Simulation summary

SiGe3 [P3m1], +0.75% biaxial strain in the (0001) plane by DFT (PBEsol) => volume 22 Å³ per atom
trigonal MgPbSe₂ [No. 156], on the lattice of PbCdSe2 by DFT-LDA => hole mass (harmonic mean over directions) 0.820 m_e
cubic RuMoV₂ [No. 225], at 3 GPa by r2SCAN meta-GGA => lattice constant a 6.023 Å, density 9.088 g/cm³, mean distance to the nearest neighbour 2.608 Å, shortest distance from Ru to its first shell of neighbours 2.608 Å, longest distance from Ru to its first shell of neighbours 2.608 Å, change in volume -1.133 %
tetragonal TiCaSrO₄ [No. 107] by DFT (PBE) => lattice constant a 3.888 Å, lattice constant c 12.32 Å, density 4.273 g/cm³, mean distance to the nearest neighbour 2.078 Å, shortest distance from Sr to its first shell of neighbours 2.388 Å, longest distance from Sr to its first shell of neighbours 2.759 Å
trigonal VTaCN [No. 156] by SCAN (remark: doubtful: it includes the strain energy of another functional's geometry) => formation energy -0.7 eV per atom
beta-quartz silica, +3% biaxial strain in the (10-10) plane by DFT (PBE) => mean electron effective mass 1.57 electron masses [observed: SiO2 (amorphous): electron mass 0.5 m_e (film, tunnelling effective mass, thermally grown thin oxide, Fowler-Nordheim tunnelling)]
fcc iron [No. 225] by MACE-MPA-0 (machine-learned potential) (remark: not the ground state) => shear modulus (Hill average) 75.58 GPa, Young's modulus (Hill average) 162.2 GPa, elastic constant C11 113.7 GPa, elastic constant C12 38.24 GPa, elastic constant C44 120.0 GPa, Poisson's ratio (Hill average) 0.073 [observed: Young's modulus 120 GPa (austenite (fcc), 1185 K, dynamic technique), C11 154 GPa (fcc, 1428 K), C12 122 GPa (fcc, 1428 K), C44 77 GPa (fcc, 1428 K); Fe (Im-3m): shear modulus 80 GPa (99.9+% purity); Fe (α, Im-3m): Poisson's ratio 0.28 (293 K)]
orthorhombic NbScBa₂O₆ [No. 25], +2.4% biaxial strain in the (010) plane by r2SCAN meta-GGA (remark: doubtful) => hole mass (harmonic mean over directions) 1.760 m_e
trigonal GaAlSbBi [No. 156], +1.5% biaxial strain in the (0001) plane, other dimensions held by DFT (PBE) => lowest optical phonon at the zone centre (negative if imaginary) 34.51 cm⁻¹
orthorhombic SnGeO₄ [No. 31], +1.5% uniaxial strain along [100] by DFT (PBE) => volume 11 Å³ per atom
monoclinic BiSbO₄ (bismuth antimonate) [No. 14], -1.5% biaxial strain in the (001) plane by DFT (PBEsol) => longest distance from O to its first shell of neighbours 2.008 Å, strain normal to the (001) plane 2.242 %
tetragonal HfSi₂Ge₃ [No. 119] by DFT (PBEsol) => formation energy 0.3 eV per atom